{"compound": "InGa3Ba", "space_group": "No. 107", "method": "DFT-LDA", "lowest q = 0 optical phonon frequency ν_opt (minus sign if imaginary) [cm⁻¹]": 47.63}
{"compound": "Y3CuNi2", "space_group": "P4/mmm", "method": "MACE-MPA-0 (machine-learned potential)", "lowest q = 0 optical phonon frequency ν_opt (minus sign if imaginary) [cm⁻¹]": 54.09}
{"compound": "ordered HgS0.875Se0.125", "space_group": "No. 156", "method": "r2SCAN meta-GGA", "lowest q = 0 optical phonon frequency ν_opt (minus sign if imaginary) [cm⁻¹]": 13.18}
{"compound": "MgLiH3", "space_group": "No. 161", "system": "+0.75% shear strain between [11-20] and [1-100]", "method": "r2SCAN meta-GGA", "lowest q = 0 optical phonon frequency ν_opt (minus sign if imaginary) [cm⁻¹]": 202.7, "mean electronic dielectric constant ε_∞": 3.605, "long-wavelength index of refraction (isotropic average)": 1.899}